First-principles data

[HSE] zircon-type NbBO4: theoretical Eg^dir = 4.27 eV
[r²SCAN+U] CrBF6 [C2/m]: theoretical Eg^dir = 3.61 eV
[HSE] CaSi10N14 [P3m1]: theoretical Eg^dir = 1.64 eV
[r²SCAN+U] Cu3Ca2O5 [Cmmm]: theoretical Eg^dir = 1.77 eV
[HSE] Mn2BaN2 [I4/mmm]: theoretical Eg^dir = 1.53 eV, ρ = 6.07 g/cm^3
[r²SCAN] Sr3SnO4 [Pbcm]: theoretical Eg^dir = 2.68 eV
[r²SCAN0] NdKF4 [Pnma] (remark: 4f levels left out): theoretical Eg^dir = 10.83 eV
[HSE] Mg2AgF6 [P4_2/mnm]: theoretical Eg^dir = 2.62 eV, ρ = 4.11 g/cm^3, energy above the lowest-energy combination of other phases = 47 meV per atom
[r²SCAN+U] ZnNiFeGaO5 [P-1]: theoretical Eg^dir = 1.92 eV
[r²SCAN+U] OsMnCa2O6 [P2_1/c]: theoretical Eg^dir = 0.28 eV
[r²SCAN] V3SrNSe4 [Pmma]: theoretical Eg^dir = 0.42 eV
[HSE] HgNa2Te2 [I-42d]: theoretical Eg^dir = 1.49 eV, theoretical electronic band gap Eg with SOC included = 1.20 eV
[HSE] AlPO4-34: theoretical Eg^dir = 7.51 eV
[HSE] SnGeSeS [P2_1/m]: theoretical Eg^dir = 1.50 eV
[HSE] VTiNd2O6 [C2/m] (remark: 4f levels left out): theoretical Eg^dir = 1.61 eV
[r²SCAN] TaCr3Se8 [P6_3/mmc]: theoretical Eg^dir = 0.46 eV
[r²SCAN+rVV10] SbAsSe4 [P2_1]: theoretical Eg^dir = 1.17 eV
[HSE] Sr3C3I2 [Cmcm]: theoretical Eg^dir = 1.64 eV
[HSE] K2Se2O7 [C2]: theoretical Eg^dir = 5.43 eV, theoretical electronic band gap Eg with SOC included = 5.26 eV
[r²SCAN+U] NiAg2Cl6 [C2/m]: theoretical Eg^dir = 0.60 eV
[r²SCANh] Ni3HgO4 [P-3m1]: theoretical Eg^dir = 1.42 eV, ρ = 8.55 g/cm^3, energy above the lowest-energy combination of other phases = 29 meV per atom
[HSE] Be4SiN4 [Pmma]: theoretical Eg^dir = 4.23 eV
[HSE] MnCoO4 [I4_1md]: theoretical Eg^dir = 1.04 eV
[r²SCAN+rVV10] AgInO5As [C2/c]: theoretical Eg^dir = 0.73 eV
[HSE] SbAsS3 [P2_1/c]: theoretical Eg^dir = 2.48 eV
[HSE06+D3] Cd5InSb2As3 [Cc]: theoretical Eg^dir = 0.46 eV, ρ = 6.97 g/cm^3, energy above the lowest-energy combination of other phases = 27 meV per atom
[HSE] TlRbI2Br2 [Pnna]: theoretical Eg^dir = 2.55 eV, ρ = 4.10 g/cm^3, energy above the lowest-energy combination of other phases = 1 meV per atom
[r²SCAN] Ga3Ca3As4 [C2/m]: theoretical Eg^dir = 0.49 eV
[r²SCAN+rVV10] PAt3O4 [Pbcn]: theoretical Eg^dir = 0.78 eV
[HSE] Mg2SnF6 [P-31m]: theoretical Eg^dir = 5.64 eV
[r²SCAN+U] Sr3V5O12 [Ia-3d]: theoretical Eg^dir = 0.42 eV
[HSE] AlLiB4C4 [Cmce]: theoretical Eg^dir = 1.86 eV